Calculated properties

HISS predicts that the (100) surface of FePd$_6$Zn$_5$ (C2/m) (6.5 Å slab) has a net magnetic moment μ of 0.3 μ_B/atom.
HSE12 predicts that MgSc$_3$Ru$_2$ (P4/mmm) has a mean density of states in a window of roughly ±0.4 eV centred on E$_F$ of 0.424 states/eV per atom.
r²SCAN predicts that the (010) surface of PbSnS$_2$ (C2/m) (8.2 Å slab) (remark: doubtful: the cells may differ in a second way, such as a distortion that only some of them made, so their differences needn't come from the stated change) has an electron affinity χ of 3.3 eV.
HSE gives a neutral vacancy on the phosphorus sublattice in Ba$_2$AlSiP (P$\bar{1}$) (30-atom cell, chemical potentials of the pure elements) (remark: doubtful: it includes the strain energy of another functional's geometry) an E$_{form}$ of 2.2 eV.
HSE gives thallium at the rubidium position (site 1 of 2) in Rb$_3$InI$_4$ (Cmmm) (substituted fraction x = 1/12) an a of 10.36 Å, a unit-cell parameter b of 14.64 Å, a cell parameter along the c axis of 5.182 Å, a ⟨d$_{NN}$⟩ (dopant site, 6-fold coordination) of 3.649 Å and a per-atom volume change ΔV/V$_0$ of -0.970 %.
DD-r²SCANH predicts that a substitutional arsenic impurity at the nickel site in 2H-barium nickelate (P63/mmc, #194) (substitution level 1/6) has a total spin magnetic moment of the cell of 1 μ_B and a largest local spin magnetic moment μ$_{spin}$ of 0.759 μ_B.
r²SCAN gives a neutral Sc-on-Rh antisite in Sc2Rh4Cu2B (I4/mmm) (36-atom cell) a largest displacement of a host atom of 0.260 Å.
r²SCAN predicts that arsenic at the tin position in RhSn$_2$ (I4/mcm) (25% As substitution) has an a of 6.300 Å, a cell parameter along the c axis of 5.728 Å, a ⟨d$_{NN}$⟩ (dopant site, 15-fold coordination) of 3.190 Å and a per-atom volume change ΔV/V$_0$ of -3.850 %.
HSE03 gives In$_2$S$_3$ (Cc) a median photon energy hν for optical transitions of 6.360 eV.
r²SCAN+D4 predicts that Zn$_2$SiO$_5$ (Imm2) has a computed widest band gap in the vicinity of the Fermi level of 2.976 eV and a computed highest occupied to lowest unoccupied eigenvalue gap of 2.976 eV.
r²SCAN+rVV10 predicts that Mn substituting for Co in CoPdP (P4/nmm) (1 in 8) has a mean density of states in a window of roughly ±0.4 eV centred on E$_F$ of 0.366 states/eV per atom.
HSE gives VCr$_3$ (Cmcm) (remark: doubtful: it includes the strain energy of another functional's geometry) a formation energy per atom of 0.7 eV/atom.
GGA-PBEsol predicts that a neutral tungsten-on-zirconium antisite defect in Zr$_2$Ta$_3$WC$_6$ (P$\bar{3}$m1) (36-atom cell, chemical potentials of the pure elements) (remark: doubtful) has an E$_{form}$ of 2.4 eV.
HSE gives BaGa$_2$Si$_2$ (Cmcm) a computed energy band gap of 0.0 eV.
PET-OMat-S (machine-learned potential) predicts that SrMgAl$_4$ (P6/mmm) has a bulk modulus of 42 GPa.
PET-MAD-S 1.6+D3(BJ) (machine-learned potential) gives YSc$_4$N$_5$ (I4/m) a volume of 12 Å3/atom.
r²SCAN+rVV10+SOC predicts that cadmium at the gold position in K$_3$NaAu$_2$Sb$_2$ (Pm) (substituted fraction x = 1/8) (remark: doubtful: it includes the strain energy of another functional's geometry) has an energy of substitution of 0.7 eV.
DFT-LDA predicts that the (11$\bar{2}$0) surface of PtAu$_3$ (P$\bar{6}$m2) (4.2 Å slab) (remark: doubtful) has a mean density of states in a window of roughly ±0.2 eV centred on E$_F$ of 0.654 states/eV per atom.
r²SCAN predicts that the (10$\bar{1}$1) surface of Fe$_2$Sb$_3$ (R$\bar{3}$c) (10.4 Å slab) has a mean density of states in a window of roughly ±0.2 eV centred on E$_F$ of 0.606 states/eV per atom, an electron spin polarization in an energy window around E$_F$ of -21.78 % and a largest local spin magnetic moment μ$_{spin}$ of 2.611 μ_B.
GGA-PBEsol predicts that the (110) surface of RuPdZnGa (F$\bar{4}$3m) (4.2 Å slab) has a work function φ of 4.8 eV.
HSE12s predicts that Y$_7$ScSi$_8$ (C2/m) (distant dopant pair) has a mean density of states in a window of roughly ±0.4 eV centred on E$_F$ of 0.432 states/eV per atom.
GGA-PBEsol gives the (100) surface of Mn$_2$FeCo (I$\bar{4}$m2) (5.2 Å slab) (remark: doubtful) a mean density of states in a window of roughly ±0.2 eV centred on E$_F$ of 1.383 states/eV per atom, an electron spin polarization in an energy window around E$_F$ of -24.98 % and a largest local spin magnetic moment μ$_{spin}$ of 3.106 μ_B.
GGA-PBEsol gives oxygen at the carbon position in Ti$_3$SiCN (P$\bar{3}$m1) (substituted fraction x = 1/8) a mean density of states in a window of roughly ±0.4 eV centred on E$_F$ of 0.362 states/eV per atom.
BEEF-vdW predicts that nickel at the cobalt position in TaCoGe (F$\bar{4}$3m) (substituted fraction x = 1/8) has a computed widest band gap in the vicinity of the Fermi level of 1.085 eV and a computed highest occupied to lowest unoccupied eigenvalue gap of 0.000 eV.
r²SCAN+rVV10 gives nickel at the iron position in Y$_2$FeIr$_4$P$_3$ (P$\bar{4}$m2) (substituted fraction x = 1/4) a mean density of states in a window of roughly ±0.4 eV centred on E$_F$ of 0.284 states/eV per atom, an electron spin polarization in an energy window around E$_F$ of 3.06 %, a total spin magnetic moment of the cell of 8.823 μ_B and a largest local spin magnetic moment μ$_{spin}$ of 2.863 μ_B.
r²SCAN predicts that VCo$_2$Ga$_3$ (P4/mmm) has a mean density of states in a window of roughly ±0.4 eV centred on E$_F$ of 0.569 states/eV per atom.
BEEF-vdW gives a neutral Ru-on-La antisite in LaYRu2Zn (Imm2) (30-atom cell) a mean density of states in a window of roughly ±0.4 eV centred on E$_F$ of 0.781 states/eV per atom.
r²SCAN+rVV10 gives indium at the lead position in SrCaPb (Pnma) (substituted fraction x = 1/8) a total spin magnetic moment of the cell of 0.926 μ_B and a largest local spin magnetic moment μ$_{spin}$ of 0.229 μ_B.
MEAM (force field) predicts that Pt$_5$Cu (C2/m) has a VRH shear modulus G of 60.39 GPa, an E$_{VRH}$ of 167.8 GPa, a ν$_{VRH}$ of 0.390, a longitudinal sound velocity v$_l$ (polycrystalline) of 4.120 km/s, a S-wave velocity of the polycrystalline material of 1.753 km/s and a Θ$_D$ (elastic) of 241.2 K.
AM05 gives a neutral Ca-on-Se antisite (next to 3 Ca, 2 Sr and 1 Y) in SrCa2YSe4 (P2/m) (32-atom cell, from the pure elements) (remark: doubtful: it includes the strain energy of another functional's geometry) an E$_{form}$ of 7.0 eV.
r²SCAN+D3(BJ) predicts that a two-dimensional crystal of ScInS$_3$ (P2$_1$/m) (1 ML) has a formation energy per atom of -1.5 eV/atom.
GGA-PBEsol predicts that the (11-20) surface of CsRbO (R3m) (10.3 Å film) has an electron affinity χ of 1.6 eV.